Computed values

When a surface N atom (bonded to 2 Si, and to Al of the adsorbate; 0.4 Å below the adsorbate-free surface's top heavy atom; one of 3 alike) beside reacted AlMe2Cl (split into Al (on N), 2 × CH3 (on Si) and Cl (on Si)) on bare (0001) face of beta-Si3N4 (adsorption density 0.67 nm⁻²) is calculated with r2SCAN+rVV10 (remark: the surface is metastable, as it has a lower form; other products may be lower), the shortest N–Si bond length is 1.73 Å, the longest N-Si bond distance is 1.74 Å and the N–Al(ads) bond length is 1.87 Å.

We ran r2SCAN+rVV10 on an N atom (bonded to 3 Si, and to Zn of the surface) of intact adsorbed trisilylamine on bare non-crystalline InGaZnO4 (adsorption density 0.86 nm⁻²) (remark: one small patch, and a learned potential made the glass; at best metastable, as a reacted form is lower) and found that its shortest N–Si bond length is 1.74 Å, its longest N-Si bond distance is 1.99 Å, its N–Zn bond length to the surface is 2.05 Å and its height z (z = 0 at the top heavy atom of the adsorbate-free surface) is 0.5 Å.